Calculated properties

Calculations on gaseous NbO(NH2)2⁻ (singlet, anion of: diamidooxoniobium) with PBE0-D3(BJ)//ωB97X-D3(BJ) yield an E(triplet) − E(singlet) of 0.27 eV. Calculations on gaseous IrH2F (name: fluorodihydridoiridium) with ωB97M-V//ωB97X-D3(BJ) yield an E(triplet) − E(singlet) of 0.27 eV. Calculations on gaseous Ru(CO)(CNMe) (name: carbonyl(methyl isocyanide)ruthenium) with PBE0-D3(BJ)//ωB97X-D3(BJ) (remark: a ground state's spin is unsure) yield an E(triplet) − E(singlet) of 0.02 eV. Calculations on gaseous RhCl2(OH) (name: dichloro(hydroxo)rhodium) with B2GP-PLYP-D3(BJ)//ωB97X-D3(BJ) (remark: a ground state's spin is unsure) yield an E(triplet) − E(singlet) of 0.19 eV. With ωB97M-V//ωB97X-D3(BJ), we obtain for gaseous HfHF2⁻ (singlet, anion of: difluorohydridohafnium) an E(triplet) − E(singlet) of 0.58 eV. Calculations on gaseous WHCl4⁺ (singlet, cation of: tetrachlorohydridotungsten) with PBE0-D3(BJ)//ωB97X-D3(BJ) yield an E(triplet) − E(singlet) of 0.69 eV. With PBE0-D3(BJ)//ωB97X-D3(BJ), we obtain for gaseous MoCl4(NEtMe)⁺ (singlet, cation of: tetrachloro(ethylmethylamido)molybdenum) (remark: the ion is at best metastable) an E(triplet) − E(singlet) of 0.42 eV. Calculations on gaseous Ni(PMe3) (name: (trimethylphosphine)nickel) with PBE0-D3(BJ)//ωB97X-D3(BJ) (remark: a ground state's spin is unsure) yield an E(triplet) − E(singlet) of 0.07 eV. Calculations on gaseous HfF2(NH3) (name: amminedifluorohafnium) with ωB97M-V//ωB97X-D3(BJ) (remark: the spin-orbit correction may lower a closed shell slightly too much) yield an E(triplet) − E(singlet) of 0.67 eV. With B2GP-PLYP-D3(BJ)//ωB97X-D3(BJ), we obtain for gaseous AsCl2⁻ (singlet, anion of: arsenic dichloride) (remark: a ground state's spin is unsure) an E(triplet) − E(singlet) of 0.05 eV. With B2GP-PLYP-D3(BJ)//ωB97X-D3(BJ), we obtain for gaseous OsO3F⁻ (singlet, anion of: fluorotrioxoosmium) an E(triplet) − E(singlet) of 0.60 eV. Calculations on gaseous Rh(EtCp)(CO) (name: carbonyl(ethylcyclopentadienyl)rhodium) with r2SCAN-D4//ωB97X-D3(BJ) (remark: a ground state's spin is unsure) yield an E(triplet) − E(singlet) of 0.02 eV.